Calculated properties

When antipolar orthorhombic Pbca HfO₂ with a dysprosium cation fraction of 18.8% and a compensating oxygen-vacancy concentration of 4.69% of O sites (fully relaxed, single Hf₂₆Dy₆O₆₁ SQS) is calculated with r²SCAN+rVV10 (remark: a more distorted form of the stress-free antipolar phase is lower), the effective coordination number of Dy is 6.6, the mean bond length of Dy is 2.292 Å, the effective coordination number of Hf is 6.5, the mean bond length of Hf is 2.124 Å, the effective coordination number of O is 3.4 and the mean bond length of O is 2.144 Å.

When vacancy-compensated Dy-doped Pca2₁ HfO₂, Dy on 6.25% of cation sites and vacancies on 1.56% of O sites (fully relaxed, single Hf₃₀Dy₂O₆₃ SQS) is calculated with r²SCAN+rVV10, the effective coordination number of Dy is 6.4, the mean bond length of Dy is 2.266 Å, the effective coordination number of Hf is 6.7, the mean bond length of Hf is 2.129 Å, the effective coordination number of O is 3.4 and the mean bond length of O is 2.133 Å.